Calculated properties

rev-vdW-DF2//r2SCAN+rVV10 predicts that the etch step *OH + *OH → *O + H2O(g) (H2O forming from OH and a neighbouring OH; once the site has reacted with 2 HCl) on (110) face of rutile TiO<sub>2</sub> without adsorbates (periodic surface cell, 1.15 nm² in area) (remark: not checked against measurements; sensitive to the slab's thickness; the initial surface may have a lower form) has an activation barrier of 1.28 eV and a reverse barrier from the adsorbed products of 0.87 eV.
r2SCAN+rVV10 gives the ligand transfer F* + Zn(CH3)2 → CH3* + ZnF(CH3), which hands CH3 to a top La atom (originally bonded to 9 F) on LaF<sub>3</sub>(0001) (periodic surface cell, 1.33 nm² in area) (remark: this method missed its lab check on barriers; a lower path may exist) an E(TS) − E(adsorbed state) of 1.96 eV, a transition state energy with respect to the separated reactants of 1.19 eV and a reverse barrier from the adsorbed products of 0.31 eV.